{"formula": "AlCrZr₄N₂", "sg": "P6̄m2", "xc": "r2SCAN-L", "remark": "doubtful", "volume [Å³ per atom]": 15.7}
{"formula": "SrIr4P3", "sg": "P4/mmm", "xc": "r2SCAN", "remark": "doubtful", "volume [Å³ per atom]": 17.0}